NbSi2(10-10)/LaRhO3(001) stack
functional: r2SCAN+rVV10
remark: this method failed a lab check: work of separation
interfacial work of separation: 3.24 J/m^2

InBO3(10-14)/cubic C(100) stack
functional: r2SCAN+rVV10
interfacial work of separation: 1.88 J/m^2
shortest interatomic distance across the interface: 1.40 angstrom
interface dipole: -0.52 eV